DFT results

r²SCAN run on HgZnS2 (P3m1) finished: directional harmonic mean hole mass ⟨1/mh*⟩⁻¹ = 0.304 m_0
optB88-vdW run on strontium zinc tungstate (Sr2ZnWO6) (#14), -1.5% uniaxial strain along [010] finished: directional harmonic mean hole mass ⟨1/mh*⟩⁻¹ = 0.846 m_0
PBEsol run on Sc4InBN6 (#156) finished: directional harmonic mean hole mass ⟨1/mh*⟩⁻¹ = 0.628 m_0
PBE run on Sc2SeTe2, freestanding sheet finished: directional harmonic mean hole mass ⟨1/mh*⟩⁻¹ = 0.191 m_0